Within SCAN+rVV10, NbSn2S2Se4 (space group P3m1, trigonal) is found to have a cell volume per atom of 24.0 A^3/atom.

Within r2SCAN meta-GGA, Ni2HfGe2 (space group I4/mmm, tetragonal) is found to have a cell volume per atom of 14.4 A^3/atom.

Within r2SCAN meta-GGA, WMo3N4 (space group C2/m) is found to have a cell volume per atom of 10.1 A^3/atom.

IrCo2CuAl4 (space group R-3m, rhombohedral) was studied in r2SCAN meta-GGA, where its cell volume per atom equals 12.3 A^3/atom.

Within r2SCAN meta-GGA, GeSb2Te4 (space group R-3m) (+4.5% biaxial strain in the (0001) plane) is found to have a cell volume per atom of 30.6 A^3/atom.

La3IrNi2Pb3 (space group P-62m, hexagonal) (-2.25% (0001) biaxial strain) was studied in PET-MAD-S 1.6 (machine-learned potential), where its cell volume per atom equals 23.3 A^3/atom.

Within r2SCAN meta-GGA, In2GaBN4 (space group Amm2, orthorhombic) is found to have a cell volume per atom of 11.8 A^3/atom.

MoGeO4 (space group P-421m, tetragonal) was studied in CHGNet 0.3.0 (machine-learned potential), where its cell volume per atom equals 11.0 A^3/atom.